Calculated properties

H-LaBO3 (P21/m), (11-1) surface by r2SCAN => ionization potential 6.07 eV
zircon-type YAsO4 (100) (I4_1/amd) by r2SCAN => ionization potential 7.78 eV
MgFeGaO4 (110) (Imma) by r2SCAN+U => ionization potential 5.74 eV
double perovskite Ba2ZnMoO6 (110) by r2SCAN => ionization potential 5.64 eV
Cs2Li3GaO4 (001) (Ibam) by r2SCAN => ionization potential 2.33 eV
GaPO4 (011) (C222_1) by r2SCAN => ionization potential 8.23 eV
Ca2SiB2O7 (P-421m), (201) surface by r2SCAN => ionization potential 6.48 eV
CaCuP (P63/mmc), (10-12) surface by r2SCAN => ionization potential 3.23 eV
half-Heusler ZrRhBi (110) by r2SCAN => ionization potential 4.00 eV
CuTaF6 (01-12) (R-3) by r2SCAN+rVV10 => ionization potential 5.13 eV
Ba4In6O13 (100) (Iba2) by PBEsol => ionization potential 5.44 eV
Zn4MnS5 (11-20) (P3m1) by r2SCAN => ionization potential 6.02 eV
NdNb2O6F (110) (Imma) by r2SCAN (remark: 4f levels left out) => ionization potential 7.44 eV
Sr2CrO5 (001) (C2/m), no spin by r2SCAN+U => ionization potential 5.68 eV
SrCa2Ti2O7 (110) (I4/mmm) by r2SCAN => ionization potential 6.12 eV
Rb2LiSbCl6 (111) (Fm-3m) by r2SCAN => ionization potential 5.63 eV
BaSiN2 (Cmce), (010) surface by r2SCAN => ionization potential 1.66 eV
BaCaPb (Pnma), (101) surface by r2SCAN => ionization potential 2.55 eV
NaCuSe2 (Pnnm), (010) surface by r2SCAN => ionization potential 5.75 eV
BaGdCuTe3 (130) (Cmcm) by r2SCAN => ionization potential 4.26 eV
Li2SrSiSe4 (100) (I-42m) by r2SCAN+rVV10 => ionization potential 6.26 eV
MgCdS2 (112) (P-4m2) by r2SCAN+rVV10 => ionization potential 6.52 eV
rutile-type SiO2 (100) by r2SCAN => ionization potential 8.93 eV; vs measured: SiO2 (amorphous): ionisation energy 9.4 eV
Cs3InO3 (100) (P2_1/c) by r2SCAN => ionization potential 2.62 eV
SrMg5P4 (10-12) (P-3m1) by r2SCAN+rVV10 => ionization potential 3.96 eV
Al2TeSe2 (110) (I4_1md) by r2SCAN => ionization potential 5.62 eV
Mg3(BO3)2 (011) (Pnnm) by r2SCAN => ionization potential 6.63 eV
Ag4(SO4)Te (100) (P2_13) by r2SCAN => ionization potential 6.20 eV
MgScCrS4 (110) (Imma) by r2SCAN => ionization potential 5.65 eV
C2H6TeI2 (110) (C2/c) by r2SCAN => ionization potential 6.15 eV
K2GeOS2 (010) (P2_1/c) by r2SCAN => ionization potential 4.12 eV
chalcopyrite CdSiSb2 (110) by r2SCAN+rVV10 => ionization potential 4.93 eV